Computed values

r2SCAN gives SrMg₆Si₄ (R-3c, #167) a ρ of 2.43 g cm⁻³, an energy relative to the most stable decomposition products of 242 meV atom⁻¹, a cohesion energy of 2.84 eV/atom and a total density of states (TDOS) at E_F of 0.36 per eV per atom.

r2SCAN predicts that HfTiCH₂ (P3m1, #156) has a ρ of 8.61 g cm⁻³, an energy relative to the most stable decomposition products of 28 meV atom⁻¹, a cohesion energy of 5.50 eV/atom and a total density of states (TDOS) at E_F of 0.15 per eV per atom.

r2SCAN predicts that MoPN (P63mc) has a ρ of 6.34 g cm⁻³ and an energy relative to the most stable decomposition products of 9 meV atom⁻¹.

r2SCAN+rVV10 predicts that LiTiCoSn (F-43m, #216) has a ρ of 6.98 g cm⁻³, an energy relative to the most stable decomposition products of 24 meV atom⁻¹ and a cohesion energy of 4.15 eV/atom.

r2SCAN gives LiYSe (R-3m, #166) a ρ of 4.23 g cm⁻³, an energy relative to the most stable decomposition products of 56 meV atom⁻¹, a cohesion energy of 4.07 eV/atom and a total density of states (TDOS) at E_F of 0.40 per eV per atom.

r2SCAN+rVV10 gives K₅CuAs₂ (P6₃/mmc, #194) a ρ of 2.60 g cm⁻³, an energy relative to the most stable decomposition products of -3 meV atom⁻¹ and a cohesion energy of 2.32 eV/atom.

r2SCAN gives PbSe (Cmcm) a ρ of 8.08 g cm⁻³, an energy relative to the most stable decomposition products of 37 meV atom⁻¹ and a cohesion energy of 3.31 eV/atom. Experimentally, PbSe (Fm-3m) has a cohesive energy of 523 kJ/mol (heats of formation). Experimentally, PbSe (rock salt, Fm-3m) has a density of 8.26 g/cm³.

r2SCAN+rVV10 predicts that ZrIBr (P-6m2, #187) has a ρ of 5.92 g cm⁻³, an energy relative to the most stable decomposition products of 39 meV atom⁻¹ and a cohesion energy of 4.21 eV/atom.

r2SCAN+rVV10 predicts that CdCrO₄ (Cmcm, #63) has a ρ of 4.52 g cm⁻³, an energy relative to the most stable decomposition products of -96 meV atom⁻¹ and a cohesion energy of 4.48 eV/atom. In experiments on CdCrO4 (Cmcm), the density is 4.5 g/cm³ (orthorhombic, 298 K).

r2SCAN+D3 gives SbBr₃ (R3c, #161) a ρ of 4.16 g cm⁻³ and an energy relative to the most stable decomposition products of 24 meV atom⁻¹. As measured, SbBr3 (phase not stated) has a density of 4.3 g/cm³ (298 K).

r2SCAN gives BaCu₄Sb₂ (R-3m, #166) a ρ of 7.34 g cm⁻³, a cohesion energy of 3.55 eV/atom and a total density of states (TDOS) at E_F of 0.341 per eV per atom.

r2SCAN+D4 gives TaOI₂ (C2/m, #12) a ρ of 6.83 g cm⁻³ and an energy relative to the most stable decomposition products of -16 meV atom⁻¹.

r2SCAN predicts that Li₁₂Zn₃Al₃Sn₂ (R3m, #160) has a ρ of 3.13 g cm⁻³, an energy relative to the most stable decomposition products of 21 meV atom⁻¹, a cohesion energy of 2.33 eV/atom and a total density of states (TDOS) at E_F of 0.23 per eV per atom.

optB86b-vdW predicts that BiTe₃ (R-3m, #166) has a ρ of 7.23 g cm⁻³ and an energy relative to the most stable decomposition products of 23 meV atom⁻¹.

r2SCAN predicts that Zn₄TeI₆ (F-43m, #216) has a ρ of 4.30 g cm⁻³, an energy relative to the most stable decomposition products of 12 meV atom⁻¹ and a cohesion energy of 2.10 eV/atom.

PBEsol predicts that Sb₂SeS₂ (P2₁/m, #11) has a ρ of 5.09 g cm⁻³.

vdW-DF-cx gives LiTlO₂ (I4₁/amd, #141) a ρ of 8.41 g cm⁻³ and an energy relative to the most stable decomposition products of 7 meV atom⁻¹.

r2SCAN gives SrNi2Ge2 (I4/mmm) a ρ of 6.52 g cm⁻³, an energy relative to the most stable decomposition products of -16 meV atom⁻¹, a cohesion energy of 4.29 eV/atom and a total density of states (TDOS) at E_F of 0.59 per eV per atom.

r2SCAN gives Cu₂Mg(BO₃)₂ (Pnnm, #58) a ρ of 4.35 g cm⁻³, an energy relative to the most stable decomposition products of 107 meV atom⁻¹ and a cohesion energy of 5.47 eV/atom.

r2SCAN+D4 gives LiCd2BrCl4 (P3m1) a ρ of 3.75 g cm⁻³ and an energy relative to the most stable decomposition products of 36 meV atom⁻¹.

r2SCAN predicts that FrUTaO₆ (P2₁, #4) has a ρ of 7.73 g cm⁻³ and an energy relative to the most stable decomposition products of -34 meV atom⁻¹.

r2SCAN predicts that ordered Hg₀.₅Zn₀.₅F₂ (P2/c, #13) has a ρ of 7.23 g cm⁻³, an energy relative to the most stable decomposition products of 21 meV atom⁻¹ and a cohesion energy of 2.99 eV/atom.

r2SCAN predicts that NaFe2As2 (I4/mmm) (no spin) has a ρ of 5.89 g cm⁻³, a cohesion energy of 3.30 eV/atom and a total density of states (TDOS) at E_F of 0.732 per eV per atom.

PBE gives half-Heusler TiPdSb a ρ of 7.52 g cm⁻³, an energy relative to the most stable decomposition products of 49 meV atom⁻¹, a cohesion energy of 4.38 eV/atom and a total density of states (TDOS) at E_F of 1.75 per eV per atom.